Computed values

When the Langmuir–Hinshelwood step cyclo[C(CHC)CCCHCHCH](a) + O(a) → cyclo[C(CC)CCCHCHCH](a) + OH(a) over Mo(321) is calculated with optB88-vdW//rev-vdW-DF2 (remark: not checked against measurements), the ΔE_rxn (species adsorbed separately) is 0.58 eV.
When gaseous CH2C(O)OH is calculated with ωB97M-V//ωB97X-D3(BJ), the spin multiplicity M of the ground electronic state is 2.
We ran transition-state theory with Eckart tunneling on ωB97M-V//ωB97X-D3(BJ) on the gas-phase reaction RuCp2 + Si(CH3)(OSiH3)3 → Ru(CH3)Cp + Si(OSiH3)3(cyclo[CHCHCHCHCH]) (second reactant: a molecular model of a methyl; surface modeled: a low-k organosilicate) (remark: not checked against measurements; another of the model's groups binds in the highest saddle, which may lie too low; part of the path wasn't followed, so the barrier may be higher) and found that its log10 of the high-pressure-limit rate constant (cm³ molecule⁻¹ s⁻¹) at 100 °C is -62.9, its log10 of the high-pressure-limit rate constant (cm³ molecule⁻¹ s⁻¹) at 200 °C is -53.0, its log10 of the high-pressure-limit rate constant (cm³ molecule⁻¹ s⁻¹) at 300 °C is -46.5 and its log10 of the high-pressure-limit rate constant (cm³ molecule⁻¹ s⁻¹) at 400 °C is -41.9.
When Na(Zn) in rhombohedral ZnInGaO4 (zinc indium gallium oxide) (space group R3m, #160) (ordered host, defect charge -1, defect density 1E20/cm³, carrier scattering of phonons omitted, direction-averaged) is calculated with HSE06 (partly with r2SCAN force constants) + T-matrix and Boltzmann transport (remark: the same calculation in r2SCAN missed its lab check on dopants that give free carriers; the defect's scattering is probably a little low; the change in the bonds probably reaches beyond the atoms calculated; the real, disordered material conducts heat much less well), the κ_lat at 300 K with the defect modeled as a pure force-constant perturbation is 22.7 W/m-K.
When an O atom (bonded to 4 Zn; 3.14 Å from the defect) at an O vacancy holding one H (charge -1; as H on metal; the missing O was bonded to 4 Zn; nearest metals Zn at 1.8 Å, Zn at 1.8 Å, Zn at 2.2 Å, Zn at 2.7 Å and Zn at 3.3 Å) in amorphous Ga-Zn-O with Ga:Zn = 1:5 is calculated with HSE06 on r2SCAN geometries (remark: such values missed their lab check; a learned potential made the glass; metals trap two of the electrons, and in HSE06 such forms are almost never as stable as charge +1), the ¹⁷O quadrupole coupling C_Q (eQV_zz/h) is -3.44 MHz.
We ran transition-state theory on ωB97M-V//r2SCAN+rVV10 on the reaction O-H* + MoO2Br2 → O-MoO2Br* + HBr on methylated a-SiO2 representing SiOCH, with surface densities of 2.8 nm⁻² for Si-CH3 and 1.4 nm⁻² for OH (lateral cell area 1.45 nm², under 10 Pa of gas) (remark: r2SCAN+rVV10 missed its lab check on sticking probabilities; one patch of a glass that a learned potential made; the slab may have a lower form) and found that its Arrhenius activation energy at 250 °C, relative to the adsorbed state is 0.84 eV, its log10 of the surface reaction rate constant relative to the adsorbed state, k in s⁻¹, T = 250 °C is 4.2, its log10 of the rate constant of the reverse reaction in s⁻¹ at 250 °C is 5.8 and its decadic logarithm of the reaction probability per incident molecule at 250 °C is -7.4.
We ran transition-state theory on r2SCAN+rVV10 with PBEsol's prefactor on a single molybdenum adatom at the B-type step edge, with its triangular microfacet, on platinum (111) (remark: this method missed its lab check on barriers; the adatom is metastable, as it's lower once it enters or rearranges the surface; the slab's magnetism may be an artefact; the prefactor is assumed, and may be tenfold off; only a scale, as the barrier is under 3 kT) and found that its single-path rate of adatom descent at the step via atomic exchange at 400 °C is 2.7e+11 s⁻¹.
When the dissociation of an isolated WOS molecule into WO and S⁻ upon capture of a free electron is calculated with ωB97M-V//ωB97X-D3(BJ) (remark: not checked against measurements; a ground state's spin is unsure; spin-contaminated), the Eth (thermochemical, 0 K) is 2.50 eV.
When the V(La)-V(O) complex in A-La2O3 (charge -2, spin 1/2, on the O site with 4 La at a mean 2.39 Å, about Cs symmetry, nucleus: La with 7 O at 2.37 to 2.73 Å, 6.17 Å from the atom with the most spin) is calculated with PBEsol on HSE06 geometries (remark: the isotropic part lacks core polarization), the ¹³⁹La isotropic hyperfine coupling constant is 30.4 MHz and the anisotropic ¹³⁹La hyperfine coupling constant b (A∥ = a + 2b) is 2.15 MHz.
When a substitutional fluorine impurity (F_O) in amorphous In-Ga-Zn-O of composition In:Ga:Zn = 5:1:3 (average over sites, Fermi energy at the conduction band bottom, with respect to ½F2 and ½O2) is calculated with r2SCAN meta-GGA (remark: a learned potential made the glass; not checked against measurements; some sites trap no further electrons; some of its traps are shallow in r2SCAN, and may ionise in a larger cell), the energy of formation for charge state -1 is 1.00 eV.
We ran r2SCAN meta-GGA on an O atom (bonded to 4 Zn; 3.22 Å from the defect) at an O vacancy (charge +2; the missing O was bonded to 2 Ga and 1 Zn; nearest metals Ga at 1.8 Å, Zn at 2.0 Å, Ga at 2.7 Å, Zn at 3.0 Å and Zn at 3.5 Å) in non-crystalline In–Ga–Zn oxide with [In]:[Ga]:[Zn] = 1:3:6 (remark: such values missed their lab check; a learned potential made the glass; includes a lasting rearrangement of the glass) and found that its ¹⁷O quadrupole coupling C_Q (eQV_zz/h) is 1.57 MHz and its asymmetry parameter of the nuclear quadrupole interaction is 0.62.
We ran r2SCAN meta-GGA on an O atom (bonded to 1 In and 2 Ga; to 1 In and 3 Ga without the defect; 3.83 Å from the defect) at interstitial H (charge -1; as H on metal; nearest metals In at 1.9 Å, Ga at 2.4 Å, In at 2.6 Å, Ga at 2.9 Å and In at 3.0 Å) in amorphous In-Ga-O with In:Ga = 2:1 (remark: such values missed their lab check; a learned potential made the glass; usually not the lowest form at this charge) and found that its ¹⁷O quadrupole coupling C_Q (eQV_zz/h) is -2.77 MHz and its asymmetry parameter of the nuclear quadrupole interaction is 0.86.
We ran r2SCAN meta-GGA on an O atom (bonded to 2 In and 1 Ga; 1.77 Å from the defect) at interstitial H (charge -1; as a hydroxyl; nearest metals In at 2.5 Å, Zn at 2.5 Å, In at 2.6 Å, In at 2.6 Å and Zn at 2.7 Å) in non-crystalline In–Ga–Zn oxide with [In]:[Ga]:[Zn] = 2:1:1 (remark: such values missed their lab check; a learned potential made the glass; metals trap two of the electrons, and in HSE06 such forms are almost never as stable as charge +1) and found that its ¹⁷O quadrupole coupling C_Q (eQV_zz/h) is 4.27 MHz and its asymmetry parameter of the nuclear quadrupole interaction is 0.40.
When monoclinic Co2Al9 intermetallic (space group P2_1/c, #14) (r2SCAN-optimized geometry with lattice parameters a < b < c) is calculated with LAK, the ρλ product (constant mean free path, from the direction-averaged conductivity) is 27.4 ×10⁻¹⁶ Ω m².
We ran r2SCAN+rVV10 on the reaction N-H* + BCl3 → N-BCl2* + HCl (first ligand exchange) on NH2/H-terminated AlN(10-10) (one NH2 per surface Al, one H per surface N) (simulation box cross-sectional area: 0.93 nm2) and found that its calculated thin-slab Eg including surface states prior to reaction is 4.14 eV and its calculated electronic gap of the thin slab model with its surface states following the reaction and release of any volatile product is 4.11 eV.
We ran LAK + Boltzmann transport on fcc Ir(100) with a F coverage of 7.6 atoms/nm², randomly deposited and annealed (ensemble average over 2 supercells, each 118 Å² in surface area) (remark: the same calculation in r2SCAN missed its lab check) and found that its 1 − p, with p the Fuchs specularity parameter (0 for specular reflection) is 0.812 and its (ρ_film − ρ0)·t/2 for a thick film with two identical surfaces is 6.09 μΩ cm nm.